{"compound": "gaseous CoF3", "system": "name: cobalt trifluoride", "method": "CCSD(T)//ωB97X-D3(BJ)", "remark": "not checked against measurements; a large triples correction; a ground state's spin is unsure", "IP_ad [eV]": 13.31}
{"compound": "gaseous Ta(vinyl)F3", "system": "name: trifluoro(vinyl)tantalum", "method": "ωB97M-V//ωB97X-D3(BJ)", "remark": "not checked against measurements", "IP_ad [eV]": 6.92}
{"compound": "gaseous Ge2H4", "system": "name: digermene", "method": "ωB97M-V//ωB97X-D3(BJ)", "remark": "not checked against measurements", "IP_ad [eV]": 7.74, "vertical electron affinity [eV]": 0.62, "EA (adiabatic) [eV]": 1.60, "VDE (anion) [eV]": 1.93}
{"compound": "gaseous BHCl", "system": "name: chlorohydridoboron", "method": "PBE0-D3(BJ)//ωB97X-D3(BJ)", "IP_ad [eV]": 7.71}
{"compound": "gaseous CClBrI", "system": "name: bromochloroiodomethyl radical", "method": "PBE0-D3(BJ)//ωB97X-D3(BJ)", "IP_ad [eV]": 7.76}
{"compound": "gaseous Zn(CH2Ph)Cl", "system": "name: (benzyl)chlorozinc", "method": "r²SCAN-D4//ωB97X-D3(BJ)", "remark": "not checked against measurements", "IP_ad [eV]": 8.03, "EA (adiabatic) [eV]": 0.69, "VDE (anion) [eV]": 1.71}
{"compound": "gaseous Mg(OSiMe3)", "system": "name: (trimethylsiloxo)magnesium", "method": "ωB97M-V//ωB97X-D3(BJ)", "remark": "not checked against measurements", "adiabatic ionization energy (AIE) including structural rearrangement of the cation [eV]": 6.94}
{"compound": "gaseous BH2(NEtMe)", "system": "name: (ethylmethylamino)borane", "method": "CCSD(T)//ωB97X-D3(BJ)", "remark": "not checked against measurements", "IP_ad [eV]": 9.13}
{"compound": "gaseous Se(vinyl)", "system": "name: vinylselenium", "method": "B2GP-PLYP-D3(BJ)//ωB97X-D3(BJ)", "remark": "not checked against measurements; a ground state's spin is unsure", "adiabatic ionization energy (AIE) including structural rearrangement of the cation [eV]": 8.45}
{"compound": "gaseous ZnClI", "system": "name: chloroiodozinc", "method": "CCSD(T)//ωB97X-D3(BJ)", "remark": "not checked against measurements", "IP_ad [eV]": 9.95, "EA (adiabatic) [eV]": 1.16}
{"compound": "gaseous IrOCl2", "system": "name: dichlorooxoiridium", "method": "ωB97M-V//ωB97X-D3(BJ)", "remark": "not checked against measurements", "IP_ad [eV]": 9.81, "EA (adiabatic) [eV]": 2.89, "VDE (anion) [eV]": 3.50}
{"compound": "gaseous GaMe2(NEtMe)", "system": "name: (ethylmethylamido)dimethylgallium", "method": "r²SCAN-D4//ωB97X-D3(BJ)", "remark": "not checked against measurements", "IP_ad [eV]": 7.10}
{"compound": "gaseous MePO3H2", "system": "name: methylphosphonic acid", "method": "B2GP-PLYP-D3(BJ)//ωB97X-D3(BJ)", "remark": "not checked against measurements", "IP_ad [eV]": 10.21}
{"compound": "gaseous SCl2", "system": "name: sulfur dichloride", "method": "PBE0-D3(BJ)//ωB97X-D3(BJ)", "IP_ad [eV]": 9.30}
{"compound": "gaseous GaCl2(NEt2)", "system": "name: dichloro(diethylamido)gallium", "method": "B2GP-PLYP-D3(BJ)//ωB97X-D3(BJ)", "remark": "not checked against measurements", "IP_ad [eV]": 8.13, "EA (adiabatic) [eV]": 1.10, "VDE (anion) [eV]": 2.22}
{"compound": "gaseous Ga(iBu)", "system": "name: isobutylgallium", "method": "ωB97M-V//ωB97X-D3(BJ)", "remark": "not checked against measurements", "IP_ad [eV]": 7.18}
{"compound": "gaseous IrO2F", "system": "name: fluorodioxoiridium", "method": "ωB97M-V//ωB97X-D3(BJ)", "remark": "not checked against measurements", "IP_ad [eV]": 10.90, "EA (adiabatic) [eV]": 2.77}
{"compound": "gaseous Si5H12", "system": "name: neopentasilane", "method": "r²SCAN-D4//ωB97X-D3(BJ)", "IP_ad [eV]": 8.66}
{"compound": "gaseous CFClCF", "method": "ωB97M-V//ωB97X-D3(BJ)", "remark": "not checked against measurements; a ground state's spin is unsure", "IP_ad [eV]": 9.60}
{"compound": "gaseous CoI(CO)2", "system": "name: dicarbonyliodocobalt", "method": "CCSD(T)//ωB97X-D3(BJ)", "remark": "not checked against measurements; a ground state's spin is unsure", "IP_ad [eV]": 8.49}
{"compound": "gaseous IrCp(NMe3)", "system": "name: (cyclopentadienyl)(trimethylamine)iridium", "method": "PBE0-D3(BJ)//ωB97X-D3(BJ)", "remark": "not checked against measurements", "adiabatic ionization energy (AIE) including structural rearrangement of the cation [eV]": 5.20, "adiabatic electron affinity (rearranged anion) [eV]": 0.17, "vertical detachment energy of the rearranged anion [eV]": 0.70}
{"compound": "gaseous SiH2Si", "method": "ωB97M-V//ωB97X-D3(BJ)", "remark": "not checked against measurements", "IP_ad [eV]": 7.69}
{"compound": "gaseous CrI3", "system": "name: chromium triiodide", "method": "PBE0-D3(BJ)//ωB97X-D3(BJ)", "remark": "not checked against measurements", "adiabatic ionization energy (AIE) including structural rearrangement of the cation [eV]": 8.89, "EA (adiabatic) [eV]": 3.91}
{"compound": "gaseous SiBr", "system": "name: bromosilylidyne radical", "method": "ωB97M-V//ωB97X-D3(BJ)", "IP_ad [eV]": 7.10}